Computed values

Formula; System; Method; Remark; Result
O_i in an m-HfO2(010) stack between TiN(001) electrodes with 7.5 O/nm² in excess; in the outermost electrode plane at interface 1, 9.4×10¹³ cm⁻²; LAK; "one site in one model; the defect moves or rebonds away from this site"; Bader partial charge of O -1.31 e
2H-molybdenum disulphide; point defect O_S; r2SCAN+rVV10; -; QTAIM charge of the O atom with the defect in the 0 charge state -1.05 e